Calculated properties

ordered Mo₃Sn₀.₅Si₀.₅ [No. 123] by PBEsol -> ΔHf 0.08 eV per atom
Fe₇Mn₃ [No. 156] by r²SCAN (remark: doubtful: the cells may be in different spin or electronic states, so their differences needn't come from the stated change) -> ΔHf 0.60 eV per atom
1T-MnTe2 [P-3m1] by rev-vdW-DF2 -> ΔHf -0.19 eV per atom; vs measured: MnTe2 (Pa-3): formation enthalpy -125.6 kJ/mol
Na2MnSnTe4 [P-4] by PET-OMat-S+D3(BJ) (machine-learned potential) (remark: doubtful: it relaxed to a cell whose proportions differ from the given one's by over 8%) -> ΔHf -0.43 eV per atom